| compound | symmetry | case | functional | remark | result |
|---|---|---|---|---|---|
| HfSi (hafnium monosilicide) | Pnma, no. 62 | off-center N on Si's site | LAK + defect scattering theory | not checked against measurements; only the initial slope, as a whole at.% may add far less; spin-orbit coupling would change it | direction-averaged residual resistivity per atomic percent in the dilute limit 41.6 μΩ cm per at.% |
| N occupying the oxygen site in amorphous 3:1:1 In-Ga-Zn oxide | - | O site, pre-defect bonds to In of 2.09/2.12/2.15 Å, EF = EC, vs. ½N₂ and ½O₂ | HISS | a learned potential made the glass; not checked against measurements, and a related check on crystals missed; a single hole may be bound too weakly; one site in one model | formation energy at charge 0 4.64 eV |
| amorphous HfO₂ film with TiN(001) top and bottom electrodes and 5.2 × 10¹⁴ cm⁻² of extra oxygen | - | Hf atom (bonded to 7 O at 2.07 to 2.38 Å and 1 F at 2.61 Å; bonded to the added F; 3.4 Å into the amorphous HfO2 from the electrode's outer plane) at F on O's site (1.9 Å into the amorphous HfO2 from the electrode's outer plane) in a stack | r2SCAN ΔSCF | atoms' shifts narrowly missed their lab check; one small model of the interface; the stack has a lower, rebuilt form; a final state screened by an electron from the metal, up to 1 eV under the poorly screened one; the oxide's binding energies are probably too high | Hf 4f XPS binding energy difference (solid vs. Fermi level minus gas-phase HfF₄ vs. vacuum level) -8.11 eV |
| SiH(a) → H(a) + Si(a) on the (110) face of molybdenum precovered with silicon at 14.3 atoms/nm² | - | supercell area of 1.12 nm² | harmonic transition-state theory on r2SCAN+rVV10//rev-vdW-DF2 | the same calculation in rev-vdW-DF2 missed its lab check on clean surfaces' barriers; the surface itself rearranges | base-10 logarithm of the forward reaction rate constant in s⁻¹ at 200 °C 9.3; base-10 logarithm of the forward reaction rate constant in s⁻¹ at 300 °C 9.9; base-10 logarithm of the forward reaction rate constant in s⁻¹ at 400 °C 10.4 |
| zinc blende gallium arsenide | - | Ga_{As}, charge +1, spin 3/2, about Td symmetry, nucleus: As with 4 Ga at 2.45 Å, 6.95 Å from the atom with the most spin, mean of 12 alike | r2SCAN on HSE06 geometries | the ground state is unsure | ⁷⁵As NQCC 3.84 MHz; integrated spin magnetization in the atom's Voronoi volume 0.004 electrons |
| Se vacancy with added F near the interface of amorphous HfO2 on monolayer WSe2 | - | distance to interface 1 = 1.6 Å, in 1L-WSe₂ | HSE06+D3(BJ) | one site in one model; its depth differs with its charge; this method missed its lab check | isotropic 183W hyperfine splitting constant of the atom bearing the most spin density, in the -2 charge state -19.8 MHz |
| a free-standing (110) film of 6 cation layers cut from tetragonal (P42/nmc) ZrO2 | - | indexed on a 3.6 × 3.6 × 5.2 Å cell, with 2 HF taken up on each face per 26 Å² cell | r2SCAN on r2SCAN+rVV10 geometries | not checked against measurements; sensitive to the arrangement of H | absolute electrostatic potential energy difference between the vacuum regions on either side of the slab 0.00 eV |
| reaction SiF* → F* + Si* on Si/Ti-terminated C54-TiSi2(131) (axes a < b < c) | - | - | harmonic transition-state theory on rev-vdW-DF2 | this method missed its lab check on barriers; the saddle is mainly another motion than the bond's breaking | base-10 logarithm of the forward reaction rate constant in s⁻¹ at 200 °C 11.3; base-10 logarithm of the forward reaction rate constant in s⁻¹ at 300 °C 11.5; base-10 logarithm of the forward reaction rate constant in s⁻¹ at 400 °C 11.6; log10 kb (s⁻¹ per site, unit coverages) at 300 °C 3.5 |